With vdW-DF-cx, we obtain for a 2D sheet of Hf$_2$TiS$_6$ [C2/m, no. 12] (2-layer stack) an ionization potential of 6.28 eV.